[WC] monoclinic Al2N4ZnZr (Pm) (remark: doubtful): harmonic average of the effective mass of holes over crystal directions = 2.275 mₑ
[PBE] Na2PtO6 (R-3), at 1.5 GPa (remark: doubtful): harmonic average of the effective mass of holes over crystal directions = 2.384 mₑ
[PBEsol] MnTi2PbO6 (R3) (remark: doubtful): harmonic average of the effective mass of holes over crystal directions = 3.860 mₑ
[PBE+D3(BJ)] rhombohedral germanium carbide (R-3m), at 4.5 GPa: harmonic average of the effective mass of holes over crystal directions = 0.753 mₑ
[PBEsol] tetragonal H8KLi3N4 (I-4) (remark: doubtful): harmonic average of the effective mass of holes over crystal directions = 5.001 mₑ
[TPSS] CsRbAgBiCl6 (F-43m): harmonic average of the effective mass of holes over crystal directions = 0.454 mₑ
[mBJ] monoclinic Cu2GaInO4 (C2/m), at 7.5 GPa (remark: doubtful): harmonic average of the effective mass of holes over crystal directions = 3.266 mₑ
[PBE] In3GaO6 (R3), -1.6% biaxial strain in the (0001) plane (remark: doubtful): harmonic average of the effective mass of holes over crystal directions = 1.539 mₑ
[LDA] orthorhombic manganese silicon nitride (Pna2_1): harmonic average of the effective mass of holes over crystal directions = 1.233 mₑ, maximum site-projected spin moment = 4.271 μ_B
[BLYP+D3(BJ)] trigonal Ba2Cl6Mg (P-3m1): harmonic average of the effective mass of holes over crystal directions = 4.000 mₑ
[vdW-DF-cx] tetragonal MgO4Sn3 (P4mm): harmonic average of the effective mass of holes over crystal directions = 1.153 mₑ
[PBE] orthorhombic O6Pb2SnTi (Amm2), +2.25% shear strain between [001] and [010] (remark: doubtful): harmonic average of the effective mass of holes over crystal directions = 0.725 mₑ
[PBE] trigonal CdMg3S3Se3Zn2 (P31m), -2.4% uniaxial strain along [0001]: harmonic average of the effective mass of holes over crystal directions = 0.351 mₑ
[GLLB-SC] trigonal Al3Ga2N6Y (P3m1), +3% biaxial strain in the (11-20) plane: harmonic average of the effective mass of holes over crystal directions = 0.749 mₑ
[LDA] rhombohedral Ba6BiNa2O12Sb (R-3): harmonic average of the effective mass of holes over crystal directions = 2.187 mₑ
[PBE] Ce2SnO6 (P-3m1) (remark: doubtful): harmonic average of the effective mass of holes over crystal directions = 2.046 mₑ